Computed values

Crystal, Space group, Functional, Result
CuMn2O5, C2/c, r2SCAN+U, average atomic basin volume of copper from Bader analysis 9.6 Å^3; average atomic basin volume of manganese from Bader analysis 6.8 Å^3; average atomic basin volume of oxygen from Bader analysis 10.8 Å^3
CaAu3AlSn, C2/c, DFT-r2SCAN, average atomic basin volume of calcium from Bader analysis 13.9 Å^3; average atomic basin volume of gold from Bader analysis 28.5 Å^3; average atomic basin volume of aluminum from Bader analysis 7.2 Å^3; average atomic basin volume of tin from Bader analysis 23.9 Å^3
YCr4Al8, I4/mmm, DFT-r2SCAN, average atomic basin volume of yttrium from Bader analysis 16.1 Å^3; average atomic basin volume of chromium from Bader analysis 16.8 Å^3; average atomic basin volume of aluminum from Bader analysis 15.9 Å^3
KCaBiBr6, P-31c, r2SCAN+rVV10, average atomic basin volume of potassium from Bader analysis 22.3 Å^3; average atomic basin volume of calcium from Bader analysis 13.7 Å^3; average atomic basin volume of bismuth from Bader analysis 21.9 Å^3; average atomic basin volume of bromine from Bader analysis 43.2 Å^3
K2SnTeSe2, P-1, r2SCAN+rVV10, average atomic basin volume of potassium from Bader analysis 22.9 Å^3; average atomic basin volume of tin from Bader analysis 23.3 Å^3; average atomic basin volume of tellurium from Bader analysis 46.0 Å^3; average atomic basin volume of selenium from Bader analysis 45.8 Å^3
BaScSi, P4/nmm, DFT-r2SCAN, average atomic basin volume of barium from Bader analysis 32.8 Å^3; average atomic basin volume of scandium from Bader analysis 13.5 Å^3; average atomic basin volume of silicon from Bader analysis 41.7 Å^3
Ta3H2, C2/m, DFT-r2SCAN, average atomic basin volume of tantalum from Bader analysis 16.6 Å^3; average atomic basin volume of hydrogen from Bader analysis 4.5 Å^3
Al2BiAs, I-42d, r2SCAN+rVV10, average atomic basin volume of aluminum from Bader analysis 9.7 Å^3; average atomic basin volume of bismuth from Bader analysis 47.9 Å^3; average atomic basin volume of arsenic from Bader analysis 40.1 Å^3
Ba2Ti2Fe2As4O, I4/mmm, DFT-r2SCAN, average atomic basin volume of barium from Bader analysis 26.6 Å^3; average atomic basin volume of titanium from Bader analysis 9.9 Å^3; average atomic basin volume of iron from Bader analysis 13.4 Å^3; average atomic basin volume of arsenic from Bader analysis 28.8 Å^3; average atomic basin volume of oxygen from Bader analysis 12.2 Å^3
Nb2NiZn, P4/mmm, DFT-r2SCAN, average atomic basin volume of niobium from Bader analysis 15.1 Å^3; average atomic basin volume of nickel from Bader analysis 14.2 Å^3; average atomic basin volume of zinc from Bader analysis 15.3 Å^3
WIr5Ga4, P4/mmm, DFT-r2SCAN, average atomic basin volume of tungsten from Bader analysis 13.2 Å^3; average atomic basin volume of iridium from Bader analysis 17.6 Å^3; average atomic basin volume of gallium from Bader analysis 9.8 Å^3
SrTb2O4, Pnma, DFT-r2SCAN, average atomic basin volume of strontium from Bader analysis 16.4 Å^3; average atomic basin volume of terbium from Bader analysis 13.9 Å^3; average atomic basin volume of oxygen from Bader analysis 14.8 Å^3
FeIr8, I4/mmm, DFT-r2SCAN, average atomic basin volume of iron from Bader analysis 9.2 Å^3; average atomic basin volume of iridium from Bader analysis 14.6 Å^3
Ba2InGe, Amm2, DFT-r2SCAN, average atomic basin volume of barium from Bader analysis 33.2 Å^3; average atomic basin volume of indium from Bader analysis 41.3 Å^3; average atomic basin volume of germanium from Bader analysis 41.6 Å^3
Mg2Au4ZnSn, R-3m, DFT-r2SCAN, average atomic basin volume of magnesium from Bader analysis 5.7 Å^3; average atomic basin volume of gold from Bader analysis 24.9 Å^3; average atomic basin volume of zinc from Bader analysis 12.2 Å^3; average atomic basin volume of tin from Bader analysis 20.4 Å^3
Hf6InSb2, P-62m, DFT-r2SCAN, average atomic basin volume of hafnium from Bader analysis 18.6 Å^3; average atomic basin volume of indium from Bader analysis 25.7 Å^3; average atomic basin volume of antimony from Bader analysis 30.5 Å^3
Sc5Bi4, I4/m, r2SCAN+rVV10, average atomic basin volume of scandium from Bader analysis 14.4 Å^3; average atomic basin volume of bismuth from Bader analysis 48.3 Å^3
Ti8PdSn2, C2/m, DFT-r2SCAN, average atomic basin volume of titanium from Bader analysis 14.5 Å^3; average atomic basin volume of palladium from Bader analysis 23.5 Å^3; average atomic basin volume of tin from Bader analysis 27.5 Å^3
GdRuO4, P-1, DFT-r2SCAN, average atomic basin volume of gadolinium from Bader analysis 14.2 Å^3; average atomic basin volume of ruthenium from Bader analysis 9.9 Å^3; average atomic basin volume of oxygen from Bader analysis 12.4 Å^3
SmMn6Sn6, P6/mmm, DFT-r2SCAN, average atomic basin volume of samarium from Bader analysis 19.5 Å^3; average atomic basin volume of manganese from Bader analysis 14.6 Å^3; average atomic basin volume of tin from Bader analysis 25.4 Å^3
Li4Ni2(HPO4)3(PO4), P1, r2SCAN+U, average atomic basin volume of lithium from Bader analysis 3.0 Å^3; average atomic basin volume of nickel from Bader analysis 8.5 Å^3; average atomic basin volume of hydrogen from Bader analysis 1.8 Å^3; average atomic basin volume of phosphorus from Bader analysis 2.8 Å^3; average atomic basin volume of oxygen from Bader analysis 14.9 Å^3
Sr3Pt2Bi3, Cmcm, r2SCAN+rVV10, average atomic basin volume of strontium from Bader analysis 20.2 Å^3; average atomic basin volume of platinum from Bader analysis 30.6 Å^3; average atomic basin volume of bismuth from Bader analysis 34.5 Å^3
TaGa2, Cmcm, DFT-r2SCAN, average atomic basin volume of tantalum from Bader analysis 16.1 Å^3; average atomic basin volume of gallium from Bader analysis 16.0 Å^3
Tl2PbV3F12, C2/m, r2SCAN+U, average atomic basin volume of thallium from Bader analysis 32.3 Å^3; average atomic basin volume of lead from Bader analysis 20.7 Å^3; average atomic basin volume of vanadium from Bader analysis 8.4 Å^3; average atomic basin volume of fluorine from Bader analysis 14.3 Å^3